Q: What does r2SCAN give for an O atom (bonded to 1 In, 1 Ga and 1 Zn; 2.82 Å from the defect) at an O vacancy holding one H (charge -1; as H on metal; the missing O was bonded to 1 Ga and 2 Zn; nearest metals Ga at 1.7 Å, Zn at 1.9 Å, Zn at 2.1 Å, Ga at 3.2 Å and Ga at 3.6 Å) in amorphous InGaZnO$_{4}$ (remark: not checked against measurements; a learned potential made the glass; it may ionize in a larger cell; metals trap two of the electrons, and in HSE06 such forms are almost never as stable as charge +1; without the cell's charged background, about 0.2 eV higher per unit of positive charge; with the core hole its sign may differ)?
A: The initial-state ΔBE(O 1s) vs. the O mean in the defect-free film is -0.11 eV and the initial-state contribution to the O 1s binding energy shift, referenced to the same atom with no defect present is 0.23 eV.